Simulation summary

Cd3STeSe (Cm, monoclinic) / HSE06 (remark: doubtful: it includes the strain energy of another functional's geometry) / enthalpy of mixing ΔH_mix from the P3m1 end members Cd3STe2 and Cd3SSe2: 4.371 meV atom⁻¹